First-principles data

compound & space group & system & method & remark & result \\
\hline
gas-phase dissociative electron attachment e⁻ + ReMe → Re + CH3⁻ & - & - & ωB97M-V//ωB97X-D3(BJ) & not checked against measurements & reaction threshold energy from thermochemistry at 0 K 1.99 eV \\
gas-phase dissociation Hacnac⁺ → CH3NHC(CH)CH3 + CH3CO⁺ & - & parent molecule: 4-methylamino-3-penten-2-one & ωB97M-V//ωB97X-D3(BJ) & not checked against measurements & dissociation energy (T = 0 K) 3.94 eV \\
surface reaction cyclo[C(CH$_{2}$CH$_{3}$)(O)CHCHCHCH](ads) → cyclo[C(CH$_{2}$CH$_{3}$)(O)CHCCHCH](ads) + H(ads) on Rh(211) & - & - & r2SCAN+rVV10//rev-vdW-DF2 & the same calculation in rev-vdW-DF2 missed its lab check; the slab's lower magnetic state isn't used & activation barrier relative to the adsorbed reactant 0.75 eV \\
underdense amorphous InGaZnO$_{4}$ of density 5.24 g/cm³ & - & O atom (bonded to 2 Ga and 1 Zn; 2.94 Å from the defect) at an O vacancy holding one H (charge +1; as H on metal; the missing O was bonded to 2 Ga and 1 Zn; nearest metals Ga at 1.9 Å, Zn at 2.7 Å, Ga at 3.1 Å, Zn at 3.2 Å and Ga at 3.3 Å) & HSE06 on r2SCAN geometries & such values missed their lab check; a learned potential made the glass & nuclear quadrupole coupling constant C_Q of ¹⁷O 5.73 MHz \\
sphalerite-structure Al$_{0.67}$Sc$_{0.33}$N:Ga (50 at.% of cations) & - & zero stress, one Ga$_{24}$Sc$_{16}$Al$_{8}$N$_{48}$ special quasirandom structure (SQS) & r2SCAN+rVV10 & - & cell volume normalised by the number of cation sites 24.23 Å3 \\
non-crystalline In–Ga–Zn oxide with [In]:[Ga]:[Zn] = 5:1:3 & - & O atom (bonded to 1 In, 1 Ga and 2 Zn; 3.02 Å from the defect) at an O vacancy holding one H (charge +1; as H on metal; the missing O was bonded to 1 Ga and 2 Zn; nearest metals Ga at 1.8 Å, Zn at 2.0 Å, Zn at 2.3 Å, Zn at 2.9 Å and Zn at 3.2 Å) & HSE06 on r2SCAN geometries & such values missed their lab check; a learned potential made the glass & nuclear quadrupole coupling constant C_Q of ¹⁷O -1.81 MHz \\
α-LuAlB$_{4}$ & - & DFT-r2SCAN optimised structure, c$_{0}$ < a$_{0}$ < b$_{0}$ & r2SCAN meta-GGA & - & ballistic conductance per unit area across the (001) plane 0.462 ×10¹⁵ S/m²; ballistic conductance per unit area across the (100) plane 0.262 ×10¹⁵ S/m²; ballistic conductance per unit area across the (010) plane 0.259 ×10¹⁵ S/m²; ballistic conductance per unit area across the (110) plane 0.261 ×10¹⁵ S/m²; ballistic conductance per unit area across the (101) plane 0.420 ×10¹⁵ S/m²; ballistic conductance per unit area across the (011) plane 0.447 ×10¹⁵ S/m² \\
lone Cd atom on a free-standing graphene membrane with a 21.8° tilt grain boundary consisting of pentagons and heptagons & - & at the relaxed adatom position & r2SCAN+rVV10 & this method missed its lab check & magnitude of z relative to the sheet midplane 3.36 Å \\
reaction AlCpI2* → AlCpI* + I* on Al-terminated θ-CuAl2(001) & - & - & r2SCAN+rVV10//rev-vdW-DF2 & the same calculation in rev-vdW-DF2 missed its lab check; an adsorbate has partly split & activation barrier relative to the adsorbed reactant 0.12 eV \\
beta-Si3N4 & P63/m & P on Si's site, charge 0, spin 1/2, about C1 symmetry, nucleus: Si with 4 N at 1.72 to 1.74 Å, 3.13 Å from the atom with the most spin & PBEsol on HSE06 geometries & this charge is never the stable one; the isotropic part lacks core polarization & ²⁹Si isotropic hyperfine coupling constant -105 MHz; ²⁹Si anisotropic hyperfine parameter b (with A∥ = a + 2b) -5.24 MHz \\
amorphous In-Ga oxide (In:Ga = 1:2) & - & O atom (bonded to 3 Ga; 3.02 Å from the defect) at an O vacancy holding one H (charge +1; as H on metal; the missing O was bonded to 1 In and 2 Ga; nearest metals Ga at 1.9 Å, Ga at 2.0 Å, In at 2.3 Å, In at 3.3 Å and Ga at 3.5 Å) & r2SCAN meta-GGA & such values missed their lab check; a learned potential made the glass & nuclear quadrupole coupling constant C_Q of ¹⁷O 6.32 MHz; η (EFG) 0.20 \\
an extra O atom in amorphous W4N & - & mean over cells, no tunneling & r2SCAN + harmonic transition-state theory & not checked against measurements; the glass itself settled at a site, which makes this unsure; a most stable site has a host atom moved to another place, and a lower one may have been missed; for H in metallic glasses such barriers are mostly above the measured ones; a learned potential made the glass; may be off by several orders of magnitude & decadic logarithm of the 25 °C diffusion constant in m²/s -43.4; decadic logarithm of the 100 °C diffusion constant in m²/s -36.0; decadic logarithm of the 400 °C diffusion constant in m²/s -22.9 \\